compound, symmetry, functional, result
TlCu6S4, I4/mmm, DFT (r2SCAN), mean Bader charge (Tl) 0.65 e; mean Bader charge (Cu) 0.51 e; mean Bader charge (S) -0.92 e
HgCdPo2, R3m, r²SCAN+rVV10, mean Bader charge (Hg) 0.05 e; mean Bader charge (Cd) 0.47 e; mean Bader charge (Po) -0.26 e
BiOAt, P4/nmm, r²SCAN+rVV10, mean Bader charge (Bi) 1.71 e; mean Bader charge (O) -1.24 e; mean Bader charge (At) -0.47 e
Sc12CuIn3, P4/mmm, DFT (r2SCAN), mean Bader charge (Sc) 0.87 e; mean Bader charge (Cu) -2.50 e; mean Bader charge (In) -2.43 e
AgAuF4, Fddd, DFT (r2SCAN), mean Bader charge (Ag) 0.86 e; mean Bader charge (Au) 1.54 e; mean Bader charge (F) -0.60 e
Ni5GaSi, P4/mmm, DFT (r2SCAN), mean Bader charge (Ni) -0.21 e; mean Bader charge (Ga) 0.43 e; mean Bader charge (Si) 0.63 e
Na2LiTiF6, P2_1/c, r²SCAN+U, mean Bader charge (Na) 0.91 e; mean Bader charge (Li) 0.92 e; mean Bader charge (Ti) 2.18 e; mean Bader charge (F) -0.82 e
YPdAl6, P4/mmm, DFT (r2SCAN), mean Bader charge (Y) 1.59 e; mean Bader charge (Pd) -3.57 e